Calculated properties

We ran PBEsol at r2SCAN's lattice on C on O's site in HfO2 (Pca21) (charge -2, at a 4-fold site of O, C1 symmetry) and found that its mean separation of the defect's carbon atom from 4 neighbouring hafnium atoms is 2.105 Å.